Computed values

| compound | symmetry | system | method | result |
|---|---|---|---|---|
| spinel FeRh2S4 | - | - | PBEsol | density of electronic states g(E) within roughly 0.4 eV on either side of the Fermi level 0.565 states/eV per atom |
| W2Fe3P | P63/mmc | Te substituting for P, 1 in 6 | r2SCAN | density of electronic states g(E) within roughly 0.4 eV on either side of the Fermi level 0.784 states/eV per atom; electron spin polarization in an energy window around EF -18.16 %; M_tot per cell 39.47 μB; maximum atom-resolved spin moment 2.239 μB |
| Nb5As4 | I4/m, #87 | vanadium replacing Nb (12-fold site), 1 of 15 replaced | r2SCAN | density of electronic states g(E) within roughly 0.4 eV on either side of the Fermi level 0.419 states/eV per atom |
| ZrMoGe | Pnma, #62 | - | PBEsol | density of electronic states g(E) within roughly 0.4 eV on either side of the Fermi level 0.483 states/eV per atom |
| Y3Ni7Ge4 | C2/m, #12 | - | LDA | density of electronic states g(E) within roughly 0.4 eV on either side of the Fermi level 0.705 states/eV per atom |
| Mg6AlO8 | Fm-3m, #225 | - | AM05 | density of electronic states g(E) within roughly 0.4 eV on either side of the Fermi level 0.568 states/eV per atom |
| MoAl5 | C2/c, #15 | - | r²SCAN-L | density of electronic states g(E) within roughly 0.4 eV on either side of the Fermi level 0.263 states/eV per atom |
| Ag2GeSbS4 | Pmn21, #31 | - | PBEsol | density of electronic states g(E) within roughly 0.4 eV on either side of the Fermi level 0.212 states/eV per atom |
| BaNb6ZnO9 | I212121, #24 | large pair separation | HSE12s | density of electronic states g(E) within roughly 0.4 eV on either side of the Fermi level 0.261 states/eV per atom |
| SnSi3C2Ge2 | Pm, #6 | neutral Sn on the Si site (site 5 of 6), supercell of 32 atoms | HSE06 | density of electronic states g(E) within roughly 0.4 eV on either side of the Fermi level 0.047 states/eV per atom |
| Y2Pd4Ga3Ge | P-4m2, #115 | neutral Pd monovacancy (site 3 of 3), supercell of 30 atoms | r2SCAN | density of electronic states g(E) within roughly 0.4 eV on either side of the Fermi level 0.488 states/eV per atom |
| Ti4NbCN4 | R3m, #160 | neutral N monovacancy (site 4 of 4), supercell of 40 atoms | HISS | density of electronic states g(E) within roughly 0.4 eV on either side of the Fermi level 0.305 states/eV per atom |